- a free-standing (001) film of 2 cation layers cut from antipolar orthorhombic (Pbca) HfO2, indexed on a 10.0 × 5.2 × 5.0 Å cell, bare: one-shot HSE06 on r²SCAN+rVV10 orbitals and geometries (remark: not checked against measurements) ΔE_bulk of the parent phase relative to the m-phase (P21/c) 56.9 meV per cation
- T-phase (P42/nmc) ZrO2 (101) film with 3 layers of metal ions and vacuum on both sides, indexed with a = 3.6 Å, b = 3.6 Å, c = 5.2 Å, 4 × (O → 2 F) per 45 Å² surface cell on each side: r²SCAN on r²SCAN+rVV10 geometries (remark: not checked against measurements) ΔE_bulk of the parent phase relative to the m-phase (P21/c) 79.8 meV per cation
- T-phase (P42/nmc) Hf0.5Zr0.5O2 (101) film with 5 layers of metal ions and vacuum on both sides, indexed with a = 3.6 Å, b = 3.6 Å, c = 5.2 Å, alternating Hf/Zr layers, coverage of 4 HF per 45 Å² surface cell on each side: LDA on r²SCAN+rVV10 geometries (remark: not checked against measurements) ΔE_bulk of the parent phase relative to the m-phase (P21/c) 84.7 meV per cation